First-principles data

Q: What does PET-OMat-S (machine-learned potential) give for VMg<sub>3</sub>O<sub>4</sub> (space group P2/c, No. 13) (-3.6% biaxial strain in the (100) plane)?
A: The softest optical mode frequency at q = 0 (negative if unstable) is 246.7 cm⁻¹.

Q: What does r2SCAN give for CuIrBa<sub>2</sub> (space group R3m, No. 160)?
A: The softest optical mode frequency at q = 0 (negative if unstable) is 55.69 cm⁻¹.